Calculated properties

Task: estimate the RPA@r²SCAN result for GaTaO4 (space group Cmmm) (remark: doubtful: it includes the strain energy of another functional's geometry).
Answer: formation energy -2.63 eV per atom

Q: What does PET-MAD-S 1.6 (machine-learned potential) give for NaLiMgS2 (space group P3m1, No. 156) (remark: without LO-TO splitting)?
A: The highest zone-center phonon is 404 cm⁻¹.

Q: What does SevenNet-0 (machine-learned potential) give for CaY2InO (space group P4/mmm, No. 123)?
A: The bulk modulus is 71 GPa.

Q: What does DFT-HSE06 give for BaCa3Al8 (space group P3m1, No. 156)?
A: The computed band gap is 0.00 eV.

Task: estimate the HISS+SOC result for WPtAl (space group P4/nmm).
Answer: computed band gap 0.00 eV

Task: estimate the PET-OMAD-S (machine-learned potential) result for CsGaSe2 (space group C2/c) (remark: without LO-TO splitting).
Answer: highest zone-center phonon 279 cm⁻¹

Task: estimate the DFT-HSE06 result for RhSbSe (space group P2_13, No. 198) (at p = 10 GPa).
Answer: volume 18.4 Å³ per atom

Task: estimate the DFT-r2SCAN result for In2ZrF6 (space group P-3m1).
Answer: computed smallest direct gap 3.903 eV

Task: estimate the DFT-r2SCAN result for CMo2 (space group P-3m1, No. 164) (+0.75% equibiaxial strain in (10-10)).
Answer: volume 12.6 Å³ per atom

Q: What does DFT-HSE06 give for Ga2Al2Sb3P7 (space group Imm2, No. 44)?
A: The formation energy is -0.06 eV per atom.

Task: estimate the DFT (LDA) result for CdHg2ZnTe2S2 (space group Amm2, No. 38).
Answer: computed band gap 0.00 eV

Q: What does MACE-MPA-0 (machine-learned potential) give for Mg2ZrS4 (space group C2/m, No. 12)?
A: The elastic Debye temperature is 326.5 K.